Calculated properties

crystal & case & theory & ∠(C–Rh–N)_max [deg] \\
\hline
gaseous Rh(CO)3(NO)⁺ & doublet, cation of: tricarbonyl(nitrosyl)rhodium & ωB97X-D3(BJ) & 177 \\